PET-MAD-S 1.6 (machine-learned potential) gives Ca1 H4 Mg1 (P4/mmm, No. 123) a single-crystal elastic constant C11 of 94.06 GPa, a single-crystal elastic constant C12 of 28.12 GPa, a single-crystal elastic constant C13 of 11.27 GPa, a single-crystal elastic constant C33 of 129.0 GPa and a single-crystal elastic constant C44 of -68.82 GPa.

PET-MAD-S 1.6 (machine-learned potential) gives Al1 Pd1 Zn2 (F-43m, No. 216) (remark: doubtful: the cell is unstable against strain in DFT) a single-crystal elastic constant C11 of 94.67 GPa, a single-crystal elastic constant C12 of 117.4 GPa and a single-crystal elastic constant C44 of 62.50 GPa.

PET-OMAD-S (machine-learned potential) gives TaPdGe (P4/nmm) a single-crystal elastic constant C11 of 187.7 GPa, a single-crystal elastic constant C12 of 148.5 GPa, a single-crystal elastic constant C13 of 109.2 GPa, a single-crystal elastic constant C33 of 324.0 GPa and a single-crystal elastic constant C44 of -50.01 GPa.

PET-OMat-S (machine-learned potential) gives Cs1 F3 Hf1 (Pm-3m, No. 221) a single-crystal elastic constant C11 of 87.65 GPa, a single-crystal elastic constant C12 of 35.10 GPa and a single-crystal elastic constant C44 of -2.91 GPa.

DFT (PBEsol) predicts that Al3 Ru1 Ta4 (Im-3m, No. 229) (remark: doubtful: the cell is unstable against strain in DFT) has a single-crystal elastic constant C11 of 124.6 GPa, a single-crystal elastic constant C12 of 219.0 GPa and a single-crystal elastic constant C44 of 48.23 GPa.

DFT (PBEsol) predicts that potassium hexafluorobismuthate(V) (KBiF6) (P42/mcm, No. 132) has a single-crystal elastic constant C11 of 27.46 GPa, a single-crystal elastic constant C12 of 18.16 GPa, a single-crystal elastic constant C13 of 14.18 GPa, a single-crystal elastic constant C33 of 21.23 GPa and a single-crystal elastic constant C44 of -0.11 GPa.

PET-MAD-S 1.6 (machine-learned potential) predicts that Na2 Pt1 Si2 (P-3m1, No. 164) has a single-crystal elastic constant C11 of 26.36 GPa, a single-crystal elastic constant C12 of 18.74 GPa, a single-crystal elastic constant C13 of 8.68 GPa, a single-crystal elastic constant C33 of 313.8 GPa and a single-crystal elastic constant C44 of -1.57 GPa.

CHGNet 0.3.0 (machine-learned potential) predicts that Tl2SnF6 (P-3m1) (on the lattice of Cs2SnF6) has a single-crystal elastic constant C11 of 19.29 GPa, a single-crystal elastic constant C12 of 6.38 GPa, a single-crystal elastic constant C13 of 5.56 GPa, a single-crystal elastic constant C33 of 18.55 GPa and a single-crystal elastic constant C44 of -1.86 GPa.

MACE-MPA-0 (machine-learned potential) predicts that Hf1 S6 Zr2 (I4/mmm, No. 139) has a single-crystal elastic constant C11 of 119.6 GPa, a single-crystal elastic constant C12 of 119.5 GPa, a single-crystal elastic constant C13 of 70.45 GPa, a single-crystal elastic constant C33 of 169.9 GPa and a single-crystal elastic constant C44 of 0.78 GPa.

DFT (PBE) predicts that Al1 P2 Sb1 (P-4m2, No. 115) (remark: doubtful: the cell is unstable against strain in DFT) has a single-crystal elastic constant C11 of 69.28 GPa, a single-crystal elastic constant C12 of 38.01 GPa, a single-crystal elastic constant C13 of 50.35 GPa, a single-crystal elastic constant C33 of 92.28 GPa and a single-crystal elastic constant C44 of -57.46 GPa.

PET-OMat-S (machine-learned potential) predicts that copper antimony disulphide (CuSbS2) (P3m1, No. 156) has a single-crystal elastic constant C11 of 56.37 GPa, a single-crystal elastic constant C12 of 38.27 GPa, a single-crystal elastic constant C13 of 58.83 GPa, a single-crystal elastic constant C33 of 102.3 GPa and a single-crystal elastic constant C44 of -68.88 GPa.

PET-OMAD-S (machine-learned potential) predicts that Li2 Pb1 Sn1 Te4 (I-4, No. 82) has a single-crystal elastic constant C11 of 24.42 GPa, a single-crystal elastic constant C12 of 19.20 GPa, a single-crystal elastic constant C13 of 20.32 GPa, a single-crystal elastic constant C33 of 29.63 GPa and a single-crystal elastic constant C44 of -4.71 GPa.

PET-OMAD-S (machine-learned potential) gives beta-PtAl a single-crystal elastic constant C11 of 167.7 GPa, a single-crystal elastic constant C12 of 193.5 GPa and a single-crystal elastic constant C44 of 82.84 GPa.

SevenNet-0 (machine-learned potential) gives Ga1 O3 Sc1 (Pm-3m, No. 221) a single-crystal elastic constant C11 of 227.9 GPa, a single-crystal elastic constant C12 of 63.39 GPa and a single-crystal elastic constant C44 of -3.74 GPa.

DFT (PBE) predicts that LiNbS3 (R3c) (remark: doubtful: the cell is unstable against strain in DFT) has a single-crystal elastic constant C11 of 78.73 GPa, a single-crystal elastic constant C12 of 30.61 GPa, a single-crystal elastic constant C13 of 28.77 GPa, a single-crystal elastic constant C33 of 77.54 GPa and a single-crystal elastic constant C44 of -2.92 GPa.

CHGNet 0.3.0 (machine-learned potential) gives Mo6 O1 (P-31m, No. 162) a single-crystal elastic constant C11 of 143.6 GPa, a single-crystal elastic constant C12 of 128.7 GPa, a single-crystal elastic constant C13 of 60.45 GPa, a single-crystal elastic constant C33 of 89.34 GPa and a single-crystal elastic constant C44 of -39.57 GPa.

DFT (PBEsol) gives Cl1 Pb1 Sb1 (P3m1, No. 156) (remark: doubtful: the cell is unstable against strain in DFT) a single-crystal elastic constant C11 of 25.98 GPa, a single-crystal elastic constant C12 of 47.95 GPa, a single-crystal elastic constant C13 of 24.21 GPa, a single-crystal elastic constant C33 of 30.19 GPa and a single-crystal elastic constant C44 of -12.15 GPa.

EAM (force field) predicts that Ag2 Pt1 (Fm-3m, No. 225) has a single-crystal elastic constant C11 of 55.82 GPa, a single-crystal elastic constant C12 of 89.45 GPa and a single-crystal elastic constant C44 of -41.68 GPa.

DFT (PBEsol) gives V2C (Fd-3m) (on the lattice of Ti2C) a single-crystal elastic constant C11 of 9.99 GPa, a single-crystal elastic constant C12 of 54.47 GPa and a single-crystal elastic constant C44 of 51.41 GPa.

DFT (PBEsol) gives Al1 P1 Pt2 Y1 (P4/nmm, No. 129) (remark: doubtful: the cell is unstable against strain in DFT) a single-crystal elastic constant C11 of 81.16 GPa, a single-crystal elastic constant C12 of 205.5 GPa, a single-crystal elastic constant C13 of 138.3 GPa, a single-crystal elastic constant C33 of 196.7 GPa and a single-crystal elastic constant C44 of 26.17 GPa.

MACE-MPA-0+D3(BJ) (machine-learned potential) gives lanthanum scandium oxide (LaScO3) (P3m1, No. 156) a single-crystal elastic constant C11 of 157.1 GPa, a single-crystal elastic constant C12 of 149.6 GPa, a single-crystal elastic constant C13 of 78.47 GPa, a single-crystal elastic constant C33 of 146.2 GPa and a single-crystal elastic constant C44 of 55.56 GPa.

PET-OMat-S (machine-learned potential) predicts that C1 Hf1 Si1 Sn1 (P3m1, No. 156) (remark: doubtful: the cell's symmetry or starting geometry may have kept it from a lower structure) has a single-crystal elastic constant C11 of 145.6 GPa, a single-crystal elastic constant C12 of 63.33 GPa, a single-crystal elastic constant C13 of 49.39 GPa, a single-crystal elastic constant C33 of 270.9 GPa and a single-crystal elastic constant C44 of -34.27 GPa.

DFT (PBE) gives ordered RbBr0.5I0.5 (P4/mmm, No. 123) (on the lattice of Cs2BrI) a single-crystal elastic constant C11 of 20.87 GPa, a single-crystal elastic constant C12 of -1.11 GPa, a single-crystal elastic constant C13 of -0.83 GPa, a single-crystal elastic constant C33 of 20.57 GPa and a single-crystal elastic constant C44 of -2.01 GPa.

PET-OMat-S (machine-learned potential) predicts that Bi1 Cd1 Li1 (P4/nmm, No. 129) has a single-crystal elastic constant C11 of 53.28 GPa, a single-crystal elastic constant C12 of 37.03 GPa, a single-crystal elastic constant C13 of 20.86 GPa, a single-crystal elastic constant C33 of 49.96 GPa and a single-crystal elastic constant C44 of 0.00 GPa.

DFT (r2SCAN) predicts that Ga6 La1 (Pm-3m, No. 221) (remark: doubtful: the cell is unstable against strain in DFT) has a single-crystal elastic constant C11 of 114.8 GPa, a single-crystal elastic constant C12 of 14.80 GPa and a single-crystal elastic constant C44 of -22.73 GPa.

Experimentally, Pt (Fm-3m) has a C11 of 347 GPa (cubic, single crystal, 298 K), a C12 of 250.7 GPa (single crystal, 300 K) and a C44 of 76.5 GPa (single crystal, 300 K). GFN1-xTB (tight binding) gives face-centered cubic platinum a single-crystal elastic constant C11 of 196.6 GPa, a single-crystal elastic constant C12 of 192.0 GPa and a single-crystal elastic constant C44 of -23.37 GPa.

SevenNet-l3i5+D3(BJ) (machine-learned potential) gives ZnSnO2 (P4mm) (remark: doubtful: the cell is unstable against strain in DFT) a single-crystal elastic constant C11 of 98.25 GPa, a single-crystal elastic constant C12 of 75.38 GPa, a single-crystal elastic constant C13 of 7.90 GPa, a single-crystal elastic constant C33 of 15.99 GPa and a single-crystal elastic constant C44 of -4.05 GPa.

MACE-MPA-0+D3(BJ) (machine-learned potential) gives PbGePAs (R3m) a single-crystal elastic constant C11 of 51.29 GPa, a single-crystal elastic constant C12 of 24.19 GPa, a single-crystal elastic constant C13 of 6.63 GPa, a single-crystal elastic constant C33 of 53.69 GPa and a single-crystal elastic constant C44 of -6.07 GPa.

MACE-MPA-0 (machine-learned potential) predicts that La1 O6 Sr2 Ti1 (Fm-3m, No. 225) has a single-crystal elastic constant C11 of 202.6 GPa, a single-crystal elastic constant C12 of 56.39 GPa and a single-crystal elastic constant C44 of -88.27 GPa.

PET-OMat-S (machine-learned potential) gives Si2 Sr1 Zn2 (P-3m1, No. 164) a single-crystal elastic constant C11 of 73.41 GPa, a single-crystal elastic constant C12 of 33.42 GPa, a single-crystal elastic constant C13 of 40.37 GPa, a single-crystal elastic constant C33 of 82.11 GPa and a single-crystal elastic constant C44 of -112.7 GPa.

SevenNet-0 (machine-learned potential) gives Ti4Cr2CN (P-3m1) a single-crystal elastic constant C11 of 262.1 GPa, a single-crystal elastic constant C12 of 147.1 GPa, a single-crystal elastic constant C13 of 116.2 GPa, a single-crystal elastic constant C33 of 278.5 GPa and a single-crystal elastic constant C44 of -4.51 GPa.

PET-MAD-S 1.6 (machine-learned potential) predicts that wolfram (W) (Fm-3m, No. 225) (remark: doubtful: the cell is unstable against strain in DFT) has a single-crystal elastic constant C11 of 159.8 GPa, a single-crystal elastic constant C12 of 275.7 GPa and a single-crystal elastic constant C44 of -5.76 GPa.